First-principles data

supported Nb_3 cluster on θ-TaN(0001) terminated by a complete NH layer at the next N positions, lowest in energy among the heaped or upright isomers | DFT (PBEsol) (remark: an idealized termination) | min. d(Nb–Nb), intracluster 2.58 Å | shortest adsorbate–N(surface) distance 2.06 Å | cluster net charge from Bader analysis 1.76 e | net Hirshfeld spin moment of the cluster 2.5 μ_B | metal–support adhesion energy of the whole cluster, with the free cluster held in its adsorbed shape (positive if bound) 7.14 eV